Calculated properties

## bare (101) surface of anatase TiO₂, reaction Hf(NMe2)4 → Hf(NMe2)3* + NMe2* (dissociative adsorption), 1.16 nm² cell
r²SCAN+rVV10 results
zero-point vibrational energy (ZPVE) correction to the adsorption energy of the reactant before it reacts: 0.04 eV
zero-point energy correction to the reaction energy from the separated reactants to the product: 0.03 eV